Calculated properties

## unsupported (110) nanosheet comprising 6 cationic layers of t-ZrO₂ (P42/nmc), indexed on a 3.6 × 3.6 × 5.2 Å cell, with 1 × (3 O replaced by 2 N) on each face per 26 Å² cell
LDA on r²SCAN+rVV10 geometries results
remark: not checked against measurements; it may have no barrier to the lower form; only metastable
surface energy γ (mean of both faces, relative to the crystal and free NH3 and H2O at 0 K): 5.07 J/m2
energy with respect to the bulk monoclinic (P21/c) phase and isolated NH₃ and H₂O molecules at 0 K: 1448.7 meV per cation
oxygen-to-nitrogen exchange reaction energy of the bare film with NH₃, evolving H₂O, per 3 O replaced by 2 N (negative when favoured): 4.811 eV
absolute electrostatic potential energy difference between the vacuum regions on either side of the slab: 1.60 eV

## unsupported (100) nanosheet comprising 8 cationic layers of t-Hf₀.₅Zr₀.₅O₂ (P42/nmc), indexed on a 3.6 × 3.6 × 5.2 Å cell, Hf and Zr in alternate planes, with 5 H2O taken up on each face per 37 Å² cell
LDA on r²SCAN+rVV10 geometries results
remark: the same calculation in r2SCAN+rVV10 missed its lab check
surface energy γ (mean of both faces, relative to the crystal and free H2O at 0 K): -1.40 J/m2

## a free-standing (100) film of 8 cation layers cut from anatase (I41/amd) TiO2, 2×1 cell, with 2 NH3 taken up on each face per 72 Å² cell
r²SCAN on r²SCAN+rVV10 geometries results
remark: not checked against measurements
surface energy γ (mean of both faces, relative to the crystal and free NH3 at 0 K): 0.44 J/m2
total-energy change on adsorption per NH₃ added to the pristine slab (negative if stabilizing): -0.772 eV

## free-standing (011) slab of polar orthorhombic (Pca21) HfO₂ with 4 cation layers, polar axis c, with 1 × (OH⁻ added on the positive face and H⁺ added on the negative face) per 37 Å² cell
HSE06 on r²SCAN+rVV10 geometries results
remark: not checked against measurements
surface energy γ (mean of both faces, relative to the crystal and free H2O at 0 K): 1.02 J/m2
E − E_ref (ref.: bulk monoclinic P21/c with isolated H₂O at 0 K): 663.4 meV per cation
energy of the parent bulk crystal relative to the bulk monoclinic (P21/c) phase: 72.4 meV per cation
total-energy change per pair of compensating surface charges, relative to the bare film, with H₂O consumed (negative if favored): -3.210 eV